Simulation summary

Q: What does r²SCAN give for Cs₃Li₂GaMo₄O₁₆ in I4̄2d, tetragonal?
A: The average partial charge on cesium by Bader partitioning is 0.91 e, the average partial charge on lithium by Bader partitioning is 0.90 e, the average partial charge on gallium by Bader partitioning is 2.00 e, the average partial charge on molybdenum by Bader partitioning is 2.70 e and the average partial charge on oxygen by Bader partitioning is -1.08 e.